Simulation summary

The (102) face of La<sub>3</sub>NS<sub>3</sub> in Pnma was studied in r2SCAN, where its specific surface energy equals 0.61 J/m^2. Within r²SCAN+rVV10, the (112) surface of ScPt2Si in Cmcm is found to have a specific surface energy of 1.95 J/m^2. Within r2SCAN, the (100) face of AlCoFe<sub>2</sub> in P4/nmm is found to have a specific surface energy of 2.34 J/m^2. Within r2SCAN, the (112) face of Fe<sub>5</sub>YB<sub>2</sub> in P4/mmm is found to have a specific surface energy of 1.07 J/m^2. Within r2SCAN, the (301) face of BaTe<sub>3</sub> (barium tritelluride) in P-42<sub>1</sub>m (remark: perhaps lowered by a distortion) is found to have a specific surface energy of 0.35 J/m^2. The (001) face of MoTa in Cmmm was studied in r2SCAN, where its specific surface energy equals 2.93 J/m^2. Within r²SCAN+U, the (111) face of trirutile nickel tantalate is found to have a specific surface energy of 1.36 J/m^2. The (100) surface of Mg2CdZn2S5 in I-4m2 was studied in r2SCAN, where its specific surface energy equals 0.57 J/m^2. The (010) face of SnTl<sub>3</sub>Zr<sub>12</sub> in Pmmm was studied in r2SCAN, where its specific surface energy equals 1.63 J/m^2. The (101) surface of Y3Pt4Ge6 in P21/m was studied in r2SCAN, where its specific surface energy equals 1.14 J/m^2. The (11-20) face of Tb<sub>2</sub>OSeF<sub>2</sub> in P6<sub>3</sub>/m was studied in r2SCAN (remark: may be polar), where its specific surface energy equals 0.95 J/m^2. Within r2SCAN, the (11-22) face of LaSiO<sub>3</sub>F in P-62c is found to have a specific surface energy of 1.03 J/m^2. The (021) face of Al<sub>2</sub>CoHf in Cmcm (spin-unpolarized) was studied in r2SCAN, where its specific surface energy equals 2.16 J/m^2. The (102) surface of GaSnBi in I4mm was studied in r²SCAN+rVV10, where its specific surface energy equals 0.47 J/m^2. The (101) surface of BaZnBiAs in I4/mmm was studied in r²SCAN+rVV10, where its specific surface energy equals 0.63 J/m^2. The (0001) face of Ru<sub>2</sub>YO<sub>6</sub> in P-31m was studied in r2SCAN, where its specific surface energy equals 1.24 J/m^2.